DFT results

Formula	Symmetry	System	Theory	Result
tetragonal MgCr2Pt8Cu	P4/mmm, no. 123	(113) slab	learned potential, on a structure that it relaxed and DFT didn't	machine-learning force field (MLFF) adsorption energy ΔE_ads of O at a geometry relaxed only with the MLFF 0.53 eV; ML-potential ΔE_ads(CO) on the ML-relaxed, not DFT-relaxed, structure -1.63 eV; MLIP-predicted ΔE_O* − ΔE_CO* on a structure relaxed with the MLIP only 2.16 eV
trigonal NaTa2N3	P-3m1, no. 164	(0001) slab	learned potential, on a structure that it relaxed and DFT didn't	machine-learning force field (MLFF) adsorption energy ΔE_ads of O at a geometry relaxed only with the MLFF 1.93 eV
hexagonal Pt6Cu2B	P-62m, no. 189	(10-10) slab, slab: large	learned potential, on a structure that it relaxed and DFT didn't	machine-learning force field (MLFF) adsorption energy ΔE_ads of O at a geometry relaxed only with the MLFF 0.05 eV; ML-potential ΔE_ads(OH) on the ML-relaxed, not DFT-relaxed, structure -0.65 eV; MLIP-predicted ΔE_O* − ΔE_OH* on a structure relaxed with the MLIP only 0.71 eV
Ba3In2As4	Pnnm	(031) surface	learned potential, on a structure that it relaxed and DFT didn't	machine-learning force field (MLFF) adsorption energy ΔE_ads of O at a geometry relaxed only with the MLFF -0.33 eV; machine-learning force field (MLFF) adsorption energy ΔE_ads of S at a geometry relaxed only with the MLFF -1.24 eV; oxygen adsorption energy minus sulfur adsorption energy from a machine-learning force field (MLFF), on an MLFF-optimised structure not optimised by DFT 0.90 eV
tetragonal Ba4NiFeMo2O12	P4/mmm, no. 123	(101) slab	learned potential, on a structure that it relaxed and DFT didn't	machine-learning force field (MLFF) adsorption energy ΔE_ads of O at a geometry relaxed only with the MLFF 0.79 eV; ML-potential ΔE_ads(CO) on the ML-relaxed, not DFT-relaxed, structure -1.50 eV; MLIP-predicted ΔE_O* − ΔE_CO* on a structure relaxed with the MLIP only 2.30 eV
tetragonal Pt4Cu3Ga	I4/mmm, no. 139	(101) slab	learned potential, on a structure that it relaxed and DFT didn't	machine-learning force field (MLFF) adsorption energy ΔE_ads of O at a geometry relaxed only with the MLFF 1.29 eV; ML-potential ΔE_ads(OH) on the ML-relaxed, not DFT-relaxed, structure 0.29 eV; MLIP-predicted ΔE_O* − ΔE_OH* on a structure relaxed with the MLIP only 1.00 eV
tetragonal VPt8	I4/mmm, no. 139	(301) slab	learned potential, on a structure that it relaxed and DFT didn't	machine-learning force field (MLFF) adsorption energy ΔE_ads of O at a geometry relaxed only with the MLFF -0.11 eV; ML-potential ΔE_ads(CO) on the ML-relaxed, not DFT-relaxed, structure -1.55 eV; MLIP-predicted ΔE_O* − ΔE_CO* on a structure relaxed with the MLIP only 1.44 eV
cubic MnAs	Fm-3m, no. 225	(100) slab, slab: large	learned potential, on a structure that it relaxed and DFT didn't	machine-learning force field (MLFF) adsorption energy ΔE_ads of O at a geometry relaxed only with the MLFF 0.68 eV
tetragonal CdIn2Te4	I-42m, no. 121	(102) slab	learned potential, on a structure that it relaxed and DFT didn't	machine-learning force field (MLFF) adsorption energy ΔE_ads of O at a geometry relaxed only with the MLFF 1.70 eV; machine-learning force field (MLFF) adsorption energy ΔE_ads of S at a geometry relaxed only with the MLFF -0.06 eV; oxygen adsorption energy minus sulfur adsorption energy from a machine-learning force field (MLFF), on an MLFF-optimised structure not optimised by DFT 1.76 eV
tetragonal Pt2FeAl	P4/mmm, no. 123	(102) slab, slab: large	learned potential, on a structure that it relaxed and DFT didn't	machine-learning force field (MLFF) adsorption energy ΔE_ads of O at a geometry relaxed only with the MLFF -0.58 eV
NiAs-type RhTe	-	(10-11) slab, slab: large	learned potential, on a structure that it relaxed and DFT didn't	machine-learning force field (MLFF) adsorption energy ΔE_ads of O at a geometry relaxed only with the MLFF 2.21 eV; ML-potential ΔE_ads(OH) on the ML-relaxed, not DFT-relaxed, structure 1.06 eV; MLIP-predicted ΔE_O* − ΔE_OH* on a structure relaxed with the MLIP only 1.15 eV
TiTaS	P4/nmm	(001) surface, slab: large	learned potential, on a structure that it relaxed and DFT didn't	machine-learning force field (MLFF) adsorption energy ΔE_ads of O at a geometry relaxed only with the MLFF 1.48 eV
hexagonal PtHgCd	P-62m, no. 189	(10-11) slab, slab: large	learned potential, on a structure that it relaxed and DFT didn't	machine-learning force field (MLFF) adsorption energy ΔE_ads of O at a geometry relaxed only with the MLFF 1.56 eV; ML-potential ΔE_ads(OH) on the ML-relaxed, not DFT-relaxed, structure 0.19 eV; MLIP-predicted ΔE_O* − ΔE_OH* on a structure relaxed with the MLIP only 1.37 eV
cubic LiNi3O4	Pm-3m, no. 221	(100) slab	learned potential, on a structure that it relaxed and DFT didn't	machine-learning force field (MLFF) adsorption energy ΔE_ads of O at a geometry relaxed only with the MLFF 3.40 eV; machine-learning force field (MLFF) adsorption energy ΔE_ads of Cl at a geometry relaxed only with the MLFF 0.35 eV; oxygen adsorption energy minus chlorine adsorption energy from a machine-learning force field (MLFF), on an MLFF-optimised structure not optimised by DFT 3.05 eV
hexagonal Pt3Hg2Ga	P6/mmm, no. 191	(0001) slab	learned potential, on a structure that it relaxed and DFT didn't	machine-learning force field (MLFF) adsorption energy ΔE_ads of O at a geometry relaxed only with the MLFF 2.37 eV; ML-potential ΔE_ads(OH) on the ML-relaxed, not DFT-relaxed, structure 0.73 eV; MLIP-predicted ΔE_O* − ΔE_OH* on a structure relaxed with the MLIP only 1.65 eV
Nd2Se3	Pnma	(013) surface	learned potential, on a structure that it relaxed and DFT didn't	machine-learning force field (MLFF) adsorption energy ΔE_ads of O at a geometry relaxed only with the MLFF 0.30 eV; machine-learning force field (MLFF) adsorption energy ΔE_ads of S at a geometry relaxed only with the MLFF -0.45 eV; oxygen adsorption energy minus sulfur adsorption energy from a machine-learning force field (MLFF), on an MLFF-optimised structure not optimised by DFT 0.75 eV
hexagonal PtPbBi	P-62m, no. 189	(10-10) slab, slab: large	learned potential, on a structure that it relaxed and DFT didn't	machine-learning force field (MLFF) adsorption energy ΔE_ads of O at a geometry relaxed only with the MLFF 0.75 eV; ML-potential ΔE_ads(OH) on the ML-relaxed, not DFT-relaxed, structure 0.14 eV; MLIP-predicted ΔE_O* − ΔE_OH* on a structure relaxed with the MLIP only 0.61 eV
RuGa2Sb6	P-1	(11-1) surface	learned potential, on a structure that it relaxed and DFT didn't	machine-learning force field (MLFF) adsorption energy ΔE_ads of O at a geometry relaxed only with the MLFF 0.59 eV; machine-learning force field (MLFF) adsorption energy ΔE_ads of S at a geometry relaxed only with the MLFF -0.33 eV; oxygen adsorption energy minus sulfur adsorption energy from a machine-learning force field (MLFF), on an MLFF-optimised structure not optimised by DFT 0.92 eV
MnNi2Pt3	P-3m1	(0001) surface	learned potential, on a structure that it relaxed and DFT didn't	machine-learning force field (MLFF) adsorption energy ΔE_ads of O at a geometry relaxed only with the MLFF 1.36 eV
hexagonal W4Si8N16F	P-6m2, no. 187	(0001) slab	learned potential, on a structure that it relaxed and DFT didn't	machine-learning force field (MLFF) adsorption energy ΔE_ads of O at a geometry relaxed only with the MLFF 3.16 eV
Ti4NiCd4	I4/mmm	(100) surface, slab: large	learned potential, on a structure that it relaxed and DFT didn't	machine-learning force field (MLFF) adsorption energy ΔE_ads of O at a geometry relaxed only with the MLFF -2.75 eV
tetragonal Pt2CoGa	I4/mmm, no. 139	(112) slab, slab: large	learned potential, on a structure that it relaxed and DFT didn't	machine-learning force field (MLFF) adsorption energy ΔE_ads of O at a geometry relaxed only with the MLFF 0.56 eV; ML-potential ΔE_ads(CO) on the ML-relaxed, not DFT-relaxed, structure -1.26 eV; MLIP-predicted ΔE_O* − ΔE_CO* on a structure relaxed with the MLIP only 1.82 eV